First-principles data

Task: estimate the r2SCAN+rVV10 result for a-Ga27Si19Sb8Te46 (at.%) (remark: a learned potential made the glass).
Answer: ion-clamped dielectric constant 13.3 and static dielectric constant 19.9

Task: estimate the r2SCAN+rVV10 result for a-Hf0.65Zr0.35O1.021N0.653 (remark: a learned potential made the glass).
Answer: ion-clamped dielectric constant 5.83 and static dielectric constant 26.0

Task: estimate the r2SCAN+rVV10 result for a-(ZrO2)0.51(TiO2)0.49 (remark: a learned potential made the glass).
Answer: ion-clamped dielectric constant 5.19 and static dielectric constant 27.2

Task: estimate the r2SCAN+rVV10 result for a-(Ta2O5)0.443(PbO)0.473(Al2O3)0.084 (remark: a learned potential made the glass).
Answer: ion-clamped dielectric constant 4.17 and static dielectric constant 19.9

Q: What does r2SCAN+rVV10 give for amorphous Zr55Si36Ta9 oxide (remark: a learned potential made the glass)?
A: The ion-clamped dielectric constant is 3.59 and the static dielectric constant is 13.4.

Q: What does r2SCAN+rVV10 give for a-(SiO2)0.76(MgO)0.24 (remark: a learned potential made the glass)?
A: The ion-clamped dielectric constant is 2.28 and the static dielectric constant is 4.77.

Q: What does r2SCAN+rVV10 give for a-(In2O3)0.449(GeO2)0.261(SnO2)0.188(ZnO)0.101 (remark: a learned potential made the glass)?
A: The ion-clamped dielectric constant is 4.20 and the static dielectric constant is 14.6.

Task: estimate the r2SCAN+rVV10 result for a-(Ta2O5)0.471(MgO)0.529 (remark: a learned potential made the glass).
Answer: ion-clamped dielectric constant 3.92 and static dielectric constant 17.6

Q: What does r2SCAN+rVV10 give for a-(SnO2)0.52(ZnO)0.28(GeO2)0.2 (remark: a learned potential made the glass)?
A: The ion-clamped dielectric constant is 3.98 and the static dielectric constant is 13.7.

Q: What does r2SCAN+rVV10 give for amorphous Sb11Ge10Se79 (remark: a learned potential made the glass)?
A: The ion-clamped dielectric constant is 7.74 and the static dielectric constant is 12.7.

Task: estimate the r2SCAN+rVV10 result for amorphous Hf35Ti35Zr30 oxide (remark: a learned potential made the glass).
Answer: ion-clamped dielectric constant 4.71 and static dielectric constant 22.0

Q: What does r2SCAN+rVV10 give for amorphous Ta65Al35 oxide (remark: a learned potential made the glass)?
A: The ion-clamped dielectric constant is 3.79 and the static dielectric constant is 15.6.

Task: estimate the r2SCAN+rVV10 result for a-As50Sb9P9S32 (at.%) (remark: a learned potential made the glass).
Answer: ion-clamped dielectric constant 10.7 and static dielectric constant 15.8

Task: estimate the r2SCAN+rVV10 result for amorphous Sn34Al32In20Ga14 oxide (remark: a learned potential made the glass).
Answer: ion-clamped dielectric constant 3.78 and static dielectric constant 12.7

Q: What does r2SCAN+rVV10 give for a-Ge13Sb46Se41 (at.%) (remark: a learned potential made the glass)?
A: The ion-clamped dielectric constant is 15.6 and the static dielectric constant is 35.1.

Task: estimate the r2SCAN+rVV10 result for amorphous Al65Si19B16 oxynitride with 38% N (remark: a learned potential made the glass).
Answer: ion-clamped dielectric constant 3.24 and static dielectric constant 8.22